First-principles data

According to ωB97X-D3(BJ), the reactant complex of the gas-phase ligand exchange MoO2Cl2 + Ga(CH3)3 → MoO2(CH3)Cl + Ga(CH3)2Cl (singlet) has a Ga-Cl distance (bond that the reaction forms) of 4.10 Å and a Ga-Cl Mayer bond order (bond that the reaction forms) of 0.00.